Calculated properties

* O-transfer step from adsorbed CHC(O)CF2O to the Cu(111) surface, CHC(O)CF2O* → CHC(CF2)O* + O*: harmonic transition-state theory on optB88-vdW//rev-vdW-DF2 (remark: the same calculation in rev-vdW-DF2 missed its lab check on barriers) log10 of the forward rate constant in s⁻¹ (200 °C) -2.5, log10 of the forward rate constant in s⁻¹ (300 °C) 0.3, log10 of the forward rate constant in s⁻¹ (400 °C) 2.3, log10 of the backward rate constant in s⁻¹ (300 °C, per site at unit coverages) 10.8
* diamond cubic Si (space group Fd-3m), C on Si's site next to Zn on Si's site, charge -1, Cs but nearly C3v symmetry, local vibrational mode: the 3rd highest of 3: HSE06 at r²SCAN's lattice harmonic wavenumber (64-site cell, one k-point) 547 cm-1
* bare W(110) surface, tetrakis(dimethylamido)hafnium adsorbed on a full inhibitor layer of 1,2,4-triazole (bound by triazole → C2H3N3*; 2.7 per nm²), 1.48 nm² cell, gas at 10 Pa: transition-state theory on optB88-vdW//r²SCAN+rVV10 (remark: not checked against measurements; with estimated vibrations) log10 of the equilibrium fractional coverage by the intact molecule, ignoring reactions (250 °C) -4.3
* PSG with a cation fraction P/(P + Si) of 1/9 (model Si32P4O74), one N2 molecule, at one cell's bottleneck, in a ring of 6 Si, 1 P and 7 O atoms, centred 1.99 Å from the nearest atom of the undisturbed glass, closest contact N to O 2.55 Å: transition-state theory on r²SCAN+rVV10 (remark: not checked against measurements; the glass is a bond-switching model; uncertain by an order of magnitude or more; a real film may be far more permeable) log10 of the permeability in mol/(m s Pa) (that cell's, dilute gas, 25 °C) -35.4, log10 of the permeability in mol/(m s Pa) (that cell's, dilute gas, 200 °C) -27.8, log10 of the permeability in mol/(m s Pa) (that cell's, dilute gas, 400 °C) -23.9, log10 of the permeability in mol/(m s Pa) (that cell's, dilute gas, 900 °C) -19.8
* gaseous SiMe2F2, name: difluorodimethylsilane: ωB97X-D3(BJ) Si-C distance (center to ligand) 1.847 Å, Si-F distance (center to ligand) 1.602 Å, C-Si-C angle 116 degrees, C-Si-F angle 109 degrees, F-Si-F angle 106 degrees
* free-standing (100) slab of polar orthorhombic (Pca21) Hf0.5Zr0.5O2 with 6 cation layers, polar axis c, Hf and Zr in alternate planes, with 3 H2O taken up on each face per 26 Å² cell: one-shot HSE06 on r²SCAN+rVV10 orbitals and geometries (remark: this method missed its lab check; some molecules are loosely bound and turn easily; sensitive to the arrangement of H; the k-mesh can miss a band edge) ionisation energy (from the bulk band edge, polarization's positive face) 6.00 eV, ionisation energy (from the bulk band edge, polarization's negative face) 7.30 eV
* first intermediate in the aqueous cleavage of the Si-B bond of Si(OH)3-BH3⁻ (a cluster model of boron-doped silicon) by water, 3 further explicit waters, in pure water, direct path with no adduct; at this point: with the bond whole: B3LYP-D4/C-PCM Si-B distance (bond to the leaving group) 2.161 Å
* Mo((CH3)3CN)(NH) adsorbed on Mo/N-terminated β-Mo2N(001): RPBE//rev-vdW-DF2 (remark: the same calculation in rev-vdW-DF2 missed its lab check; the program warned about an electronic state) formation energy (against Mo(s), CH4(g), NH3(g) and H2(g)) 3.60 eV
* non-crystalline Si3N4 with 4.3 surface NH2 and 4.3 surface NH per square nanometer, dicarbonyl(methylcyclopentadienyl)(nitrosyl)molybdenum adsorbed on a full inhibitor layer of acetylacetone (enol) (bound by Hacac + NH2* → C5H7O2* + NH3; 3.4 per nm²), 1.16 nm² cell: HSE06-D3(BJ)//r²SCAN+rVV10 (remark: not checked against measurements; one patch of a glass that a learned potential made; the slab has a lower form) molecular adsorption energy (negative if bound) -0.65 eV
* Pt at the (10-12)[1-210] symmetric tilt grain boundary in hcp Ru, one solute atom per 0.69 nm²: DFT-r2SCAN (remark: not checked against measurements) free-surface segregation energy from a substitutional site in bulk Ru (negative if bound) (solute left where the cleavage finds it) -0.44 eV
* diamond-cubic Ge (space group Fd-3m), Al on Ge's site next to interstitial F, at the measured lattice, charge 0, atom: Ge with 1 Al at 2.42 Å and 3 Ge at 2.43 to 2.44 Å, 2.4 Å from the defect: PBEsol ΔSCF on r²SCAN geometries (remark: such values missed their lab check; one k-point can split like atoms by about 0.3 eV) core-level Ge 2p binding-energy shift (relative to the perfect crystal) -0.38 eV
* gas-phase reaction Al(acac)Cl2 → Al(CH3C(O)CHC(CH2)O)Cl + HCl, acac: acetylacetonate: optB88-vdW//PBE0-D3(BJ) (remark: not checked against measurements) reaction enthalpy at 298 K 288.0 kJ/mol